DFT results

compound; case; functional; remark; gallium-71 quadrupolar coupling C_Q [MHz]
amorphous InGaZnO4 of low density (5.53 g/cm³); Ga atom (bonded to 4 O at 1.83 to 1.87 Å), defect-free, quenched sample 4; r2SCAN with semicore states; "such values missed their lab check; a learned potential made the glass"; -6.0